clean (001) surface of C54-phase TiSi2 compared with an amorphous SiO2 surface bearing 4.1 OH/nm², initial uptake of MoCl5 after the inhibitor acetylacetone (enol) (100 Pa; a full layer wherever it stays), precursor at 10 Pa
functional: transition-state theory on rev-vdW-DF2//r²SCAN+rVV10 (no better than guessing on published processes)
remark: this method missed its lab check on sticking probabilities; first steps on ideal surfaces, not a film's selectivity; one patch of a glass that a learned potential made; the slab has a lower form; this approach missed its lab check on selectivity; uptake on SiO2 may be too low; uptake on TiSi2(001) may be too high
log₁₀(r(TiSi2(001))/r(SiO2)), T = 250 °C: 2.0